hydrogen interstitial (H_i) in amorphous In-Si oxide with In:Si = 5:1, electron chemical potential at the CBM, ½H2 as the reservoir by HSE06 hybrid DFT (remark: a learned potential made the glass; not checked against measurements) → sample-to-sample standard deviation of E_form at the most favourable site, charge state +1 0.15 eV, sample-to-sample spread (1σ) in the formation energy at the most stable site for charge -1, taking only the hydride form for charge -1 0.34 eV